Simulation summary

## Hf2Zr3C2N3 (space group I4/mmm), (110) surface, 9.2 Å film
r²SCAN+SOC results
DOS within ~0.2 eV of EF: 0.193 states/eV per atom

## strontium silver copper antimonide (SrAgCu2Sb2) (space group P-3m1), (10-10) facet, t_film = 7.6 Å
WC results
DOS within ~0.2 eV of EF: 0.456 states/eV per atom

## YScAu2Ga2 (space group P-3m1), (11-20) surface, 8.8 Å film
optB88-vdW results
DOS within ~0.2 eV of EF: 0.635 states/eV per atom

## Ta (space group Im-3m)
HSE12s results
DOS within ~0.2 eV of EF: 1.088 states/eV per atom
mean magnitude of the group velocity on the Fermi surface: 7.076 10⁵ m/s